DFT results

Task: estimate the r2SCAN+rVV10 result for a single Bi atom adsorbed at an A-type, square-microfaceted step of Hf(0001) (remark: this method missed its lab check on metal adatoms; the program warned about an electronic state; the slab's magnetism may be an artefact).
Answer: adsorption energy at the step's foot, from the free atom (negative if bound) -4.737 eV

Q: What does PBEsol give for a single Ag atom adsorbed at an A-type, square-microfaceted step of Pd(111) (remark: the same calculation in r2SCAN+rVV10 missed its lab check on metal adatoms)?
A: The adsorption energy at the step's foot, from the free atom (negative if bound) is -3.361 eV.

Task: estimate the RPBE result for a single Ag adatom at an A step (with a square microfacet) of Rh(111) (remark: the same calculation in r2SCAN+rVV10 missed its lab check on metal adatoms).
Answer: adsorption energy at the step's foot, from the free atom (negative if bound) -2.435 eV

Task: estimate the r2SCAN+rVV10 result for a single Pt atom adsorbed at an A-type, square-microfaceted step of Al(111) (remark: this method missed its lab check on metal adatoms; the adatom is metastable, as it's lower once it enters or rearranges the surface).
Answer: adsorption energy at the step's foot, from the free atom (negative if bound) -7.663 eV